Formula & System & Functional & Remark & Result \\
\hline
amorphous Al2O3 with 7.2 OH per nm² & benzotriazole adsorbed, 1.11 nm² cell & transition-state theory on HSE06-D3(BJ)//r2SCAN+rVV10 & not checked against measurements; includes a surface proton's move; one patch of a glass that a learned potential made; the slab has a lower form & Arrhenius E$_{a}$ for molecular desorption at 250 °C 1.44 eV; decadic logarithm of the molecular desorption rate constant in s⁻¹ at 150 °C 1.2; decadic logarithm of the molecular desorption rate constant in s⁻¹ at 250 °C 4.5; decadic logarithm of the molecular desorption rate constant in s⁻¹ at 350 °C 6.7; decadic logarithm of the molecular desorption rate constant in s⁻¹ at 450 °C 8.3 \\
clean Co(0001) & MoCl5 adsorbed on a full inhibitor layer of acetic acid (bound by AcOH → C2H3O2* + ½ H2; 6.8 per nm²), less one molecule per cell,, simulation cell cross-section 1.47 nm² & transition-state theory on optB88-vdW//r2SCAN+rVV10 & not checked against measurements; it binds more strongly between the inhibitors; the adsorbed precursor is ionized, so this holds only at about one per cell; with estimated vibrations & Arrhenius E$_{a}$ for molecular desorption at 400 °C 1.58 eV; decadic logarithm of the molecular desorption rate constant in s⁻¹ at 250 °C 1.6; decadic logarithm of the molecular desorption rate constant in s⁻¹ at 400 °C 5.0; decadic logarithm of the molecular desorption rate constant in s⁻¹ at 550 °C 7.2 \\
a-HfO$_{2}$ (6.7 OH/nm²) & (cyclopentadienyl)tris(dimethylamido)hafnium adsorbed on a full inhibitor layer of 2,2,6,6-tetramethyl-3,5-heptanedione (enol) (bound by Hthd + OH* → C11H19O2* + H2O; 1.7 per nm²), simulation cell cross-section 1.19 nm² & transition-state theory on r2SCAN+rVV10 & not checked against measurements; one patch of a glass that a learned potential made; with estimated vibrations & Arrhenius E$_{a}$ for molecular desorption at 250 °C 0.66 eV; log10 of the prefactor of molecular desorption in s⁻¹ at 250 °C 19.1; decadic logarithm of the molecular desorption rate constant in s⁻¹ at 150 °C 11.2; decadic logarithm of the molecular desorption rate constant in s⁻¹ at 250 °C 12.7 \\
amorphous Ta2O5 with 4.7 OH per nm² & (cyclopentadienyl)trimethoxohafnium adsorbed, 1.27 nm² cell & transition-state theory on rev-vdW-DF2//r2SCAN+rVV10 & not checked against measurements; includes a rearrangement of the surface; one patch of a glass that a learned potential made; the slab has a lower form & Arrhenius E$_{a}$ for molecular desorption at 250 °C 1.67 eV; decadic logarithm of the molecular desorption rate constant in s⁻¹ at 150 °C 4.6; decadic logarithm of the molecular desorption rate constant in s⁻¹ at 250 °C 8.4; decadic logarithm of the molecular desorption rate constant in s⁻¹ at 350 °C 11.0; decadic logarithm of the molecular desorption rate constant in s⁻¹ at 450 °C 12.8 \\
SiOCH, modeled as methylated amorphous SiO$_{2}$ with 2.8 Si-CH$_{3}$ and 1.4 OH per nm² & tris(tert-butoxy)(hydroxy)silane adsorbed, simulation cell cross-section 1.45 nm² & transition-state theory on rev-vdW-DF2//r2SCAN+rVV10 & not checked against measurements; one patch of a glass that a learned potential made; the slab may have a lower form & Arrhenius E$_{a}$ for molecular desorption at 250 °C 0.89 eV; decadic logarithm of the molecular desorption rate constant in s⁻¹ at 150 °C 9.3; decadic logarithm of the molecular desorption rate constant in s⁻¹ at 250 °C 11.4; decadic logarithm of the molecular desorption rate constant in s⁻¹ at 350 °C 12.7 \\
clean Ru(0001) & HfI4 adsorbed on a full inhibitor layer of aniline (bound by aniline → C6H6N* + ½ H2; 1.9 per nm²), simulation cell cross-section 1.57 nm² & transition-state theory on rev-vdW-DF2//r2SCAN+rVV10 & not checked against measurements; with estimated vibrations & Arrhenius E$_{a}$ for molecular desorption at 250 °C 1.60 eV; decadic logarithm of the molecular desorption rate constant in s⁻¹ at 150 °C -0.6; decadic logarithm of the molecular desorption rate constant in s⁻¹ at 250 °C 3.1; decadic logarithm of the molecular desorption rate constant in s⁻¹ at 350 °C 5.5 \\
amorphous Si3N4 with 4.3 NH2 and 4.3 NH per nm² & Mo(CO)6 adsorbed on a full inhibitor layer of pivalic acid (bound by tBuCOOH + NH2* → C5H9O2* + NH3; 3.4 per nm²), less one molecule per cell,, 1.16 nm² cell & transition-state theory on optB88-vdW//r2SCAN+rVV10 & not checked against measurements; one patch of a glass that a learned potential made; the slab has a lower form; with estimated vibrations & Arrhenius E$_{a}$ for molecular desorption at 250 °C 0.70 eV; decadic logarithm of the molecular desorption rate constant in s⁻¹ at 150 °C 8.1; decadic logarithm of the molecular desorption rate constant in s⁻¹ at 250 °C 9.7; decadic logarithm of the molecular desorption rate constant in s⁻¹ at 350 °C 10.8 \\
clean Mo(110) & bis(ethylcyclopentadienyl)ruthenium adsorbed on a full inhibitor layer of trimethoxy(propyl)silane (bound by Si(nPr)(OMe)3 → SiC5H13O2* + CH2O* + ½ H2; 2.0 per nm²), simulation cell cross-section 1.54 nm² & transition-state theory on r2SCAN+rVV10 & not checked against measurements; with estimated vibrations & Arrhenius E$_{a}$ for molecular desorption at 250 °C 0.67 eV; log10 of the prefactor of molecular desorption in s⁻¹ at 250 °C 18.2; decadic logarithm of the molecular desorption rate constant in s⁻¹ at 150 °C 10.2; decadic logarithm of the molecular desorption rate constant in s⁻¹ at 250 °C 11.8; decadic logarithm of the molecular desorption rate constant in s⁻¹ at 350 °C 12.8 \\
clean C54-TiSi$_{2}$(001) & HfCl4 adsorbed on a full inhibitor layer of butylphosphonic acid (bound by BuPO3H2 → PC4H10O3* + H*; 3.8 per nm²), simulation cell cross-section 1.57 nm² & transition-state theory on optB88-vdW//r2SCAN+rVV10 & not checked against measurements; the slab has a lower form; with estimated vibrations & Arrhenius E$_{a}$ for molecular desorption at 250 °C 1.29 eV; decadic logarithm of the molecular desorption rate constant in s⁻¹ at 150 °C 2.2; decadic logarithm of the molecular desorption rate constant in s⁻¹ at 250 °C 5.2; decadic logarithm of the molecular desorption rate constant in s⁻¹ at 350 °C 7.2 \\
wurtzite CoO(0001) with 5.7 bridging OH per nm² (a model of cobalt's native oxide) & tetrakis(dimethylamido)hafnium adsorbed on a full inhibitor layer of aniline (bound by aniline + OH* → C6H6N* + H2O; 3.6 per nm²), less one molecule per cell,, 1.40 nm² cell & transition-state theory on r2SCAN+rVV10 & not checked against measurements; with estimated vibrations & Arrhenius E$_{a}$ for molecular desorption at 250 °C 0.90 eV; log10 of the prefactor of molecular desorption in s⁻¹ at 250 °C 19.1; decadic logarithm of the molecular desorption rate constant in s⁻¹ at 150 °C 8.3; decadic logarithm of the molecular desorption rate constant in s⁻¹ at 250 °C 10.4; decadic logarithm of the molecular desorption rate constant in s⁻¹ at 350 °C 11.8 \\
TiN(111) surface with a full O monolayer at bulk-continuation N sites, one in three O present as O-H & MoO2Cl2 adsorbed, simulation cell cross-section 0.93 nm² & transition-state theory on r2SCAN+rVV10 & not checked against measurements; crowded by its periodic images; the adsorbed molecule is an ion & Arrhenius E$_{a}$ for molecular desorption at 250 °C 1.25 eV; log10 of the prefactor of molecular desorption in s⁻¹ at 250 °C 17.5; decadic logarithm of the molecular desorption rate constant in s⁻¹ at 150 °C 2.6; decadic logarithm of the molecular desorption rate constant in s⁻¹ at 250 °C 5.5; decadic logarithm of the molecular desorption rate constant in s⁻¹ at 350 °C 7.4; decadic logarithm of the molecular desorption rate constant in s⁻¹ at 450 °C 8.7 \\
bare W(110) & (cyclopentadienyl)tris(dimethylamido)hafnium adsorbed on a full inhibitor layer of diethyl sulfide (bound by Et2S → C2H5S* + C2H5*; 2.7 per nm²), less one molecule per cell,, 1.48 nm² cell & transition-state theory on r2SCAN+rVV10 & not checked against measurements; the inhibitors move aside, over an unknown barrier; with estimated vibrations & Arrhenius E$_{a}$ for molecular desorption at 250 °C 1.17 eV; log10 of the prefactor of molecular desorption in s⁻¹ at 250 °C 24.0; decadic logarithm of the molecular desorption rate constant in s⁻¹ at 150 °C 10.0; decadic logarithm of the molecular desorption rate constant in s⁻¹ at 250 °C 12.7 \\
amorphous WO$_{3}$, OH coverage 4.1 nm⁻² (native WOx model) & acetic acid adsorbed, simulation cell cross-section 1.46 nm² & transition-state theory on r2SCAN+rVV10 & not checked against measurements; one patch of a glass that a learned potential made & Arrhenius E$_{a}$ for molecular desorption at 250 °C 1.04 eV; log10 of the prefactor of molecular desorption in s⁻¹ at 250 °C 17.7; decadic logarithm of the molecular desorption rate constant in s⁻¹ at 150 °C 5.2; decadic logarithm of the molecular desorption rate constant in s⁻¹ at 250 °C 7.6; decadic logarithm of the molecular desorption rate constant in s⁻¹ at 350 °C 9.2; decadic logarithm of the molecular desorption rate constant in s⁻¹ at 450 °C 10.4 \\
Cu2O(100) with 5.6 bridging OH per nm² (a model of copper's native oxide) & Hf(NO3)4 adsorbed, 1.43 nm² cell & transition-state theory on optB88-vdW//r2SCAN+rVV10 & not checked against measurements & Arrhenius E$_{a}$ for molecular desorption at 250 °C 1.61 eV; decadic logarithm of the molecular desorption rate constant in s⁻¹ at 150 °C 0.5; decadic logarithm of the molecular desorption rate constant in s⁻¹ at 250 °C 4.1; decadic logarithm of the molecular desorption rate constant in s⁻¹ at 350 °C 6.6; decadic logarithm of the molecular desorption rate constant in s⁻¹ at 450 °C 8.4 \\
amorphous InGaZnO4 with 6.9 OH per nm² & MoO2Cl2 adsorbed, 1.16 nm² cell & transition-state theory on optB88-vdW//r2SCAN+rVV10 & not checked against measurements; one patch of a glass that a learned potential made; the adsorbed molecule has a nearly broken bond; the slab has a lower form & Arrhenius E$_{a}$ for molecular desorption at 250 °C 1.75 eV; decadic logarithm of the molecular desorption rate constant in s⁻¹ at 150 °C -1.5; decadic logarithm of the molecular desorption rate constant in s⁻¹ at 250 °C 2.5; decadic logarithm of the molecular desorption rate constant in s⁻¹ at 350 °C 5.2; decadic logarithm of the molecular desorption rate constant in s⁻¹ at 450 °C 7.1 \\
clean Cu(111) & HfI4 adsorbed on a full inhibitor layer of ethanol (bound by EtOH → C2H5O* + ½ H2; 4.7 per nm²), less one molecule per cell,, simulation cell cross-section 1.48 nm² & transition-state theory on optB88-vdW//r2SCAN+rVV10 & not checked against measurements; the inhibitors move aside, over an unknown barrier; with estimated vibrations & Arrhenius E$_{a}$ for molecular desorption at 250 °C 3.15 eV; decadic logarithm of the molecular desorption rate constant in s⁻¹ at 150 °C -19.4; decadic logarithm of the molecular desorption rate constant in s⁻¹ at 250 °C -12.2; decadic logarithm of the molecular desorption rate constant in s⁻¹ at 350 °C -7.3 \\
a-TiO$_{2}$ (4.1 OH/nm²) & MoCl5 adsorbed on a full inhibitor layer of butanethiol (bound by BuSH + OH* → C4H9S* + H2O; 2.7 per nm²), simulation cell cross-section 1.46 nm² & transition-state theory on rev-vdW-DF2//r2SCAN+rVV10 & not checked against measurements; one patch of a glass that a learned potential made; with estimated vibrations & Arrhenius E$_{a}$ for molecular desorption at 400 °C 1.36 eV; decadic logarithm of the molecular desorption rate constant in s⁻¹ at 250 °C 5.4; decadic logarithm of the molecular desorption rate constant in s⁻¹ at 400 °C 8.4; decadic logarithm of the molecular desorption rate constant in s⁻¹ at 550 °C 10.2 \\
hydroxylated monoclinic ZrO2(-111), with 4.5 bridging OH per nm² & bis(ethylbenzene)molybdenum adsorbed, 1.33 nm² cell & transition-state theory on ωB97M-V//r2SCAN+rVV10 & not checked against measurements & Arrhenius E$_{a}$ for molecular desorption at 250 °C 1.21 eV; decadic logarithm of the molecular desorption rate constant in s⁻¹ at 150 °C 4.1; decadic logarithm of the molecular desorption rate constant in s⁻¹ at 250 °C 6.9; decadic logarithm of the molecular desorption rate constant in s⁻¹ at 350 °C 8.8; decadic logarithm of the molecular desorption rate constant in s⁻¹ at 450 °C 10.1 \\